Calculated properties

Q: What does DFT-HSE06 give for Sn4GeSi3 in Amm2?
A: The calculated largest energy gap near the Fermi level is 0.532 eV and the calculated gap between the highest occupied and lowest unoccupied levels is 0.532 eV.

Q: What does vdW-DF give for Y substituting for V in Ba3V2O8 in R-3m (1 in 4) (remark: doubtful: it includes the strain energy of another functional's geometry)?
A: The ΔE_sub is 4.20 eV.

Task: estimate the mTASK result for Fe on the Pt site (next to 6 Zn) in Zn5Pt5La2 in Pmmm, #47 (1 out of 10).
Answer: density of states N(E) averaged over approximately E_F ± 0.4 eV 0.423 states/eV per atom, spin polarisation in the vicinity of the Fermi level -7.36 %, total spin moment per cell 3.38 μB and maximum site-projected spin moment 3.373 μB

Q: What does DFT-r2SCAN give for InAg3Au(11-20) surface in R3m, #160 (10.4 Å thick film)?
A: The density of states N(E) averaged over approximately E_F ± 0.2 eV is 0.361 states/eV per atom.

Q: What does DFT-r2SCAN give for PdYAs2 in C2/m, #12?
A: The density of states N(E) averaged over approximately E_F ± 0.4 eV is 0.605 states/eV per atom.

Task: estimate the HISS result for Al on the Fe site in Fe2O3 in R-3c, #167 (1 out of 16).
Answer: total spin moment per cell 43 μB and maximum site-projected spin moment 4.209 μB

Q: What does DFT-r2SCAN give for W substituting for Cd in Cu2CdSnTe4 in I-42m (1 in 4)?
A: The a-axis length is 6.261 Å, the c is 12.31 Å, the average distance from the dopant site to its 4 nearest neighbors is 2.604 Å and the ΔV/V (per-atom volumes) is -0.321 %.

Task: estimate the DFT-r2SCAN result for MoCr3V10Ti2 in Pmmm, #47.
Answer: average bond length from Cr to its 8 closest atoms 2.576 Å